amorphous SiO₂ slab bearing 4.1 OH per square nanometer of surface, band of the antisymmetric Mo-Cl stretch of Cl bonded to Mo (one mode per cell) at the reacting site before the step O-H* + (O)2MoCl3* → (O)3MoCl2* + HCl (earlier: MoCl5 binds at O-H and loses Cl as HCl, then the grafted group loses Cl as HCl to another O-H), 1.5 nm² cell | r2SCAN+rVV10 (remark: one small patch, and a learned potential made the glass; noisy force constants) | Cartesian force constant of the bonded pair projected onto the bond axis: 8.9 eV/Å²